| Crystal | Space group | Case | Functional | Remark | Result |
|---|---|---|---|---|---|
| electron-induced dipolar dissociation of gaseous BiCl₂ into Cl⁻ and BiCl⁺ | - | - | r2SCAN-D4//ωB97X-D3(BJ) | not checked against measurements | thermodynamic energy threshold E_thr at 0 K 7.50 eV |
| gaseous Ge(OEt) | - | name: ethoxogermanium | ωB97M-V without VV10//ωB97X-D3(BJ) | - | permanent dipole moment (PDM) 1.11 D |
| amorphous In-Ga-Zn-O (In:Ga:Zn = 3:1:1) | - | O atom (neighbours In at 2.07 Å (which has 5 O), In at 2.11 Å (5 O), In at 2.12 Å (5 O)), defect-free, melt-quenched sample 2, broadened by 1 eV, energy scale aligned to the experimental peak of ZnO | r2SCAN with half a core hole | not checked against measurements; a learned potential made the glass | O K-edge XAS peak cross-section (1st of 3 peaks) 1.10 Mb; O K-edge XAS peak cross-section (peak 2 of 3) 0.66 Mb; O K-edge XANES intensity at the top of peak 3 of 3 (as a cross section) 0.92 Mb |
| bond scission of adsorbed CH₃C(CH₂)CH₃ that gives CH₃C(CH)CH₃* and H* on ruthenium (10-15) | - | - | rev-vdW-DF2 | - | transition-state C–H bond length for the bond being broken 1.63 Å; magnitude of the imaginary frequency at the transition state in the rigid-slab approximation 827 cm^-1; Bader charge on the adsorbate in the transition state (net) -0.34 e; ZPE correction to Ea,fwd -0.14 eV |
| BF₃(ads) on a-SiO₂, OH site density 4.1 /nm² | - | molecular adsorption, coverage 0.69 nm⁻² | ωB97M-V//r2SCAN+rVV10 | the same calculation in r2SCAN+rVV10 missed its lab check; one small patch, and a learned potential made the glass; the surface is metastable, as it has a lower form; at best metastable, as a reacted form is lower in r2SCAN+rVV10 | Ead (negative values indicate attraction to the surface) -0.73 eV |
| Ga-Zn-O in the amorphous phase (Ga:Zn at. ratio 1:1) | - | O atom (bonded to 2 Ga and 2 Zn; 3.87 Å from the defect) at an O vacancy holding two H (charge +2; as one H on metal and a hydroxyl; the missing O was bonded to 2 Ga and 2 Zn; nearest metals Ga at 1.8 Å, Zn at 2.6 Å, Zn at 2.9 Å, Ga at 3.0 Å and Zn at 3.1 Å) | LAK on r2SCAN geometries | such values missed their lab check; a learned potential made the glass | ¹⁷O C_Q -2.04 MHz |
| neutral Be atom interacting with a neutral Rh atom in vacuum | - | zero of energy at infinitely separated atoms, lowest electronic state obtained | scalar-relativistic MP2 | not checked against measurements | interatomic potential at 1.5 Å -0.910 eV; interatomic potential at 1.6 Å -1.998 eV |
| Si at the Σ17 (530)[001] symmetric tilt grain boundary in bcc Mo | - | one solute atom per 0.87 nm² | DFT-PBEsol | only its sign in r2SCAN was checked against measurements | free-surface minus interface segregation energy per solute atom (Rice-Wang, negative = embrittling), with the most stable site on either fracture surface -1.06 eV |
| diamond cubic elemental silicon | #227 | substitutional nitrogen impurity paired with a substitutional germanium impurity, lowest-energy structure taken separately for each charge | DFT-HSE06 | - | thermodynamic transition level ε(+1/0) relative to the valence band maximum at a hydrostatic volumetric strain of -1.5% 0.378 eV; thermodynamic transition level ε(+1/0) relative to the valence band maximum at a hydrostatic volumetric strain of +1.5% 0.288 eV; thermodynamic transition level +1/0 above the valence band edge for -2% biaxial strain on (001), in the most stable defect orientation 0.298 eV; thermodynamic transition level +1/0 above the valence band edge for +2% biaxial strain on (001), in the most stable defect orientation 0.080 eV; CTL (+1/0) from the valence band edge at -1% strain, [110] uniaxial loading, most favourable orientation 0.228 eV; CTL (+1/0) from the valence band edge at +1% strain, [110] uniaxial loading, most favourable orientation 0.224 eV |
| addition of one CHN₄⁻ ligand to [Cu(H₂O)₄]⁺ in water to form neutral [Cu(CHN₄)(H₂O)₂] with loss of 2 H₂O | - | ligand, in any protonation state: tetrazolate | ωB97M-V/SMD//B3LYP-D4 with 12 explicit outer waters plus a DLPNO-CCSD(T) correction found without them | the same calculation in ωB97M-V/SMD missed its lab check; the method's mean absolute error on like measurements is 2.3 log units | log10 of the association constant at 25 °C 7.3 |
| amorphous In-Ga-Zn-O (In:Ga:Zn = 10:1:1) | - | O atom (bonded to 2 In and 1 Zn at 1.90 to 2.12 Å), pristine, quenched model 1 | DFT-r2SCAN | such values missed their lab check; a learned potential made the glass | ¹⁷O C_Q -4.02 MHz; quadrupole asymmetry parameter η 0.85 |
| the gas-phase dissociative ionization e⁻ + SiMe2(OEt) → SiMe2 + OEt⁺ (rearranged) + 2 e⁻ | - | - | ωB97M-V//ωB97X-D3(BJ) | not checked against measurements | thermodynamic energy threshold E_thr at 0 K 9.85 eV |